Computed values

When a phosphorus-on-nitrogen substitution next to a gallium vacancy (P_N–V_Ga) in wurtzite gallium(III) nitride (charge state -3, Cs symmetry) is calculated with PBEsol at r²SCAN's lattice, the interatomic distance d_P–Ga from the defect P, averaged over 3 adjacent Ga atoms is 2.251 Å.